First-principles data

OH-terminated amorphous SiO2 (4.1 OH nm⁻²), Zr atom (in Cl2Zr; bonded to 2 Cl, and to 2 O of the surface) of the adsorbed product of the step O-H* + O-ZrCl3* → (O)2ZrCl2* + HCl (earlier: ZrCl4 binds at O-H and loses Cl as HCl), 0.69 nm⁻² coverage; r²SCAN+rVV10 (remark: one small patch, and a learned potential made the glass; the surface is metastable, as it has a lower form; the product may have lower forms); shortest bond length Zr-Cl 2.35 Å; longest bond length Zr-Cl 2.37 Å; shortest bond length Zr-O (to the surface) 1.91 Å; longest bond length Zr-O (to the surface) 1.94 Å; height above the adsorbate-free surface's top heavy atom 0.4 Å
bare Si(100) slab with p(2×2) dimer buckling, Zr atom (in Cl2Zr; bonded to 2 Cl, and to 3 Si of the surface) of reacted ZrCl4 (split into Cl2Zr (on Si) and 2 × Cl (on Si)), 0.85 nm⁻² coverage; r²SCAN+rVV10 (remark: other products may be lower); shortest bond length Zr-Cl 2.32 Å; longest bond length Zr-Cl 2.33 Å; shortest bond length Zr-Si (to the surface) 2.63 Å; longest bond length Zr-Si (to the surface) 2.98 Å; height above the adsorbate-free surface's top heavy atom 1.4 Å